First-principles data

According to HSE06 ΔSCF on r²SCAN geometries, an O atom (neighbours In at 2.14 Å (which has 5 O), In at 2.19 Å (5 O), In at 2.31 Å (4 O), In at 2.54 Å (6 O); 2.1 Å from the defect) at an O vacancy (charge 0; the missing O was bonded to 3 In; nearest metals In at 1.9 Å, In at 2.0 Å, In at 2.5 Å, Zn at 3.0 Å and Zn at 3.1 Å) in amorphous oxide of In and Zn in the atomic ratio 2:1 (remark: not checked against measurements; a learned potential made the glass) has a core-level O 1s binding-energy shift (relative to its element's mean in the defect-free film) of 0.09 eV.
According to PBEsol ΔSCF on HSE06 geometries, an O atom (bonded to 2 Si at 1.62 Å with an angle of 124°; 3.3 Å from the defect's centre; 2.2 Å into the amorphous SiO2 from the interface) at a Ge dangling bond (backed by two Si and one Ge) with added F (charge 0; 0.6 Å into the Si0.25Ge0.75 from the interface) in a stack of SiO₂ on the (001) surface of relaxed Si₀.₂₅Ge₀.₇₅ (remark: atoms' shifts narrowly missed their lab check; one small model of the interface; the alloy is an ordered stand-in) has a core-level O 1s binding-energy shift (relative to the same atom without the defect) of -0.20 eV, an initial-state part of the O 1s shift (relative to the same atom without the defect) of -0.31 eV and a final-state (screening) part of the O 1s shift (relative to the same atom without the defect) of 0.11 eV.
According to PBEsol ΔSCF on HSE06 geometries, an O atom (bonded to 2 Hf at 1.90 to 1.92 Å with an angle of 141°; 2.7 Å from the defect's centre; 0.7 Å into the monoclinic HfO2 from the interface) at an O vacancy (charge 0; 3.4 Å into the monoclinic HfO2 from the interface) in a stack of layer of (001)-oriented m-HfO₂ with an amorphous SiO₂ underlayer (remark: atoms' shifts narrowly missed their lab check; one small model of the interface) has a core-level O 1s binding-energy shift (relative to the same atom without the defect) of -0.02 eV, an initial-state part of the O 1s shift (relative to the same atom without the defect) of 0.09 eV and a final-state (screening) part of the O 1s shift (relative to the same atom without the defect) of -0.11 eV.
At the HSE06 ΔSCF on r²SCAN+rVV10 geometries level, an O atom (in C6H15O3Si; bonded to C and Si) of reacted Si(OEt)4 (split into C6H15O3Si (on Hf and O) and C2H5O (on Hf)) on clean m-HfO₂(001) (coverage = 0.95/nm2) (remark: not checked against measurements; the surface is metastable, as it has a lower form; other products may be lower) shows a core-level O 1s binding-energy shift (relative to O bonded to C and Si in gaseous Si(OEt)4) of 1.10 eV.
According to r²SCAN ΔSCF, an O atom (of a hydroxyl; neighbours Ga at 1.87 Å (which has 4 O), Zn at 1.94 Å (4 O); H at 1.002 Å; 1.0 Å from the defect) at interstitial H (charge -1; as a hydroxyl; nearest metals Ga at 2.3 Å, Zn at 2.4 Å, In at 3.0 Å, Ga at 3.1 Å and In at 3.1 Å) in amorphous mixed oxide of indium, gallium and zinc in the atomic proportions 1:1:2 (remark: a learned potential made the glass; it may ionize in a larger cell; metals trap two of the electrons, and in HSE06 such forms are almost never as stable as charge +1; without the cell's charged background, about 0.2 eV higher per unit of positive charge) has a core-level O 1s binding-energy shift (relative to its element's mean in the defect-free film) of 1.13 eV.
According to r²SCAN ΔSCF on HSE06 geometries, an O atom (bonded to 2 Si at 1.58 to 1.69 Å with an angle of 145°; 2.2 Å from the defect's centre; 0.9 Å into the amorphous SiO2 from the interface at the C face (000-1) of 4H-SiC) at interstitial H (charge -1; 0.2 Å into the amorphous SiO2 from the interface at the C face (000-1) of 4H-SiC) in a stack of nitrided SiO₂ on the (0001) and (000-1) faces of 4H-SiC (remark: atoms' shifts narrowly missed their lab check; one small model of the interface; atoms move off their sites) has a core-level O 1s binding-energy shift (relative to the same atom without the defect) of -1.51 eV.
At the r²SCAN ΔSCF on r²SCAN+rVV10 geometries level, an O atom (in C3H8O3V; bonded to H and V; donating an H bond to O) of the adsorbed product of the step O-VO(OiPr)2* + H2O → O-VO(OH)(OiPr)* + iPrOH (earlier: VO(OiPr)3 binds at O-H and loses OiPr as iPrOH) on low-cristobalite SiO₂ (101) facet terminated by single silanols at 4.9/nm² (coverage = 0.61/nm2) (remark: not checked against measurements; the product may have lower forms) shows a core-level O 1s binding-energy shift (relative to O bonded to V in gaseous VO(OiPr)3) of 1.08 eV, an initial-state part of the O 1s shift (relative to O bonded to V in gaseous VO(OiPr)3) of 0.91 eV and a final-state (screening) part of the O 1s shift (relative to O bonded to V in gaseous VO(OiPr)3) of 0.17 eV.
At the HSE06 ΔSCF on r²SCAN geometries level, the O atom (of those within 4 Å) whose 1s level changes most at an O vacancy holding one H (charge +1) in amorphous mixed oxide of indium, gallium and zinc in the atomic proportions 2:3:1 (remark: not checked against measurements; a learned potential made the glass; without the cell's charged background, about 0.2 eV higher per unit of positive charge; some sites include a lasting rearrangement of the glass) shows a core-level O 1s binding-energy shift (relative to its element's mean in the defect-free film, mean over the 5 sites where it's bonded to 1 In and 2 Ga) of 0.38 eV and a core-level O 1s binding-energy shift (relative to its element's mean in the defect-free film, mean over the 4 sites where it's bonded to 1 In, 1 Ga and 1 Zn) of -0.18 eV.
At the r²SCAN ΔSCF on r²SCAN+rVV10 geometries level, an O atom (bonded to H and C) of intact adsorbed acetylacetone (enol) on bare 4H-SiC(11-20) (coverage 0.93 per nm²) (remark: not checked against measurements; at best metastable, as a reacted form is lower) shows a core-level O 1s binding-energy shift (relative to O bonded to H and C in gaseous Hacac) of -1.76 eV, an initial-state part of the O 1s shift (relative to O bonded to H and C in gaseous Hacac) of 0.14 eV and a final-state (screening) part of the O 1s shift (relative to O bonded to H and C in gaseous Hacac) of -1.90 eV.
At the LAK ΔSCF on r²SCAN geometries level, an O atom (neighbours Ga at 1.82 Å (which has 4 O), Ga at 1.90 Å (3 O), Zn at 1.98 Å (4 O); 2.97 Å from the defect) at an O vacancy with one H 2.1 Å away (charge -1; as H on metal; the missing O was bonded to 3 Ga; the metals nearest to the vacant site are Ga at 1.5 Å, Ga at 1.6 Å, Ga at 2.1 Å, Ga at 3.2 Å and Zn at 3.3 Å) in amorphous oxide of Ga and Zn in the atomic ratio 5:1 (remark: not checked against measurements; a learned potential made the glass; metals trap two of the electrons; without the cell's charged background, about 0.2 eV higher per unit of positive charge) shows a core-level O 1s binding-energy shift (relative to its element's mean in the defect-free film) of -0.43 eV.
According to HSE06 ΔSCF on r²SCAN geometries, an O atom (neighbours Zn at 1.90 Å (which has 4 O), In at 2.14 Å (5 O), In at 2.17 Å (6 O), In at 2.48 Å (7 O); 3.91 Å from the defect) at an O vacancy holding one H (charge -1; as H on metal; the missing O was bonded to 3 In; nearest metals In at 1.9 Å, In at 2.0 Å, In at 3.4 Å, In at 3.5 Å and Zn at 3.5 Å) in amorphous In-Zn oxide (In:Zn = 5:1) (remark: not checked against measurements; a learned potential made the glass; it may ionize in a larger cell; metals trap two of the electrons, and in HSE06 such forms are almost never as stable as charge +1; without the cell's charged background, about 0.2 eV higher per unit of positive charge) has a core-level O 1s binding-energy shift (relative to its element's mean in the defect-free film) of -0.93 eV.
At the HSE06 ΔSCF level, an O atom (bonded to 2 Zn at 1.87 to 1.92 Å and 1 In at 2.03 Å; 2.5 Å from the defect's centre; 0.4 Å into the amorphous InGaZnO4 from the interface) at an O vacancy (charge +2; 2.4 Å into the amorphous InGaZnO4 from the interface) in a stack of a-HfO₂ on a-InGaZnO₄ (remark: atoms' shifts narrowly missed their lab check; one small model of the interface; includes a wider rearrangement of the stack; atoms move off their sites) shows a core-level O 1s binding-energy shift (relative to the mean line inside the amorphous InGaZnO4 without the defect) of -0.18 eV.
According to r²SCAN ΔSCF, an O atom (neighbours Ga at 1.82 Å (which has 4 O), Ga at 1.86 Å (4 O), In at 2.42 Å (5 O); 2.65 Å from the defect) at an O vacancy holding one H (charge -1; as H on metal; the missing O was bonded to 2 In, 1 Ga and 1 Zn; nearest metals Zn at 1.9 Å, In at 2.3 Å, In at 2.3 Å, Ga at 2.5 Å and In at 3.4 Å) in amorphous mixed oxide of indium, gallium and zinc in the atomic proportions 1:2:1 (remark: not checked against measurements; a learned potential made the glass; it may ionize in a larger cell; metals trap two of the electrons, and in HSE06 such forms are almost never as stable as charge +1; without the cell's charged background, about 0.2 eV higher per unit of positive charge) has a core-level O 1s binding-energy shift (relative to its element's mean in the defect-free film) of -0.38 eV.